{"compound": "Ge2SiN4", "space_group": "R3m", "system": "indium dopant on a silicon site (6-fold site), site fraction 1/4", "method": "MACE-MPA-0 (machine-learned potential)", "substitution energy E_sub [eV]": 3.9}
{"compound": "ordered Hf0.25Zr0.25Ti0.5O2", "space_group": "Imm2", "system": "tantalum dopant on a titanium site (site 1 of 2), site fraction 1/6", "method": "r²SCAN+rVV10", "remark": "doubtful: it includes the strain energy of another functional's geometry", "substitution energy E_sub [eV]": 0.9}
{"compound": "Sc3B5As8", "space_group": "Pm", "system": "carbon dopant on an arsenic site (site 8 of 8), site fraction 1/16", "method": "PBE+rVV10L", "remark": "doubtful: it includes the strain energy of another functional's geometry", "substitution energy E_sub [eV]": 1.9}
{"compound": "PtSnSe4", "space_group": "P2/m", "system": "bismuth dopant on a selenium site (next to 1 Pt and 2 Sn), site fraction 1/16", "method": "rev-vdW-DF2", "substitution energy E_sub [eV]": 1.0}
{"compound": "ordered MoS1.25Se0.75", "space_group": "P3m1", "system": "bismuth dopant on a sulfur site (site 5 of 5), site fraction 1/15", "method": "MACE-MPA-0+D3(BJ) (machine-learned potential)", "substitution energy E_sub [eV]": 2.4}
{"compound": "TaWS4", "space_group": "P-6m2", "system": "Cr substituting for Ta, under +1% of biaxial strain in the (0001) plane, 1 in 4", "method": "PBE+D3(BJ)", "substitution energy E_sub [eV]": 1.2}
{"compound": "ordered AlP0.5Sb0.5", "space_group": "Ima2", "system": "arsenic dopant on a phosphorus site (site 2 of 2), site fraction 1/8", "method": "GGA-PBEsol", "remark": "doubtful: it includes the strain energy of another functional's geometry", "substitution energy E_sub [eV]": 0.2}
{"compound": "cubic tin telluride", "system": "copper dopant on a tin site, site fraction 1/16", "method": "PET-OMat-S (machine-learned potential)", "substitution energy E_sub [eV]": 0.7}
{"compound": "hcp lithium", "system": "substitutional zinc, site fraction 1/36", "method": "LDA", "substitution energy E_sub [eV]": -0.2}
{"compound": "ordered In0.75Ga0.25P", "space_group": "Amm2", "system": "selenium dopant on a phosphorus site (next to 2 Ga and 2 In), biaxial ε∥ = +2.25% on (001), doping level 1/16", "method": "PET-OMat-S (machine-learned potential)", "substitution energy E_sub [eV]": -0.4}
{"compound": "ordered Hf0.25Zr0.5Ti0.25N", "space_group": "P2/m", "system": "tungsten dopant on a zirconium site (site 2 of 2), site fraction 1/8", "method": "GGA-PBEsol", "substitution energy E_sub [eV]": 3.5}
{"compound": "A15 Nb3Ge", "space_group": "Pm-3n", "system": "Al substituting for Ge, 1 in 8", "method": "GGA-PBEsol", "substitution energy E_sub [eV]": 0.6}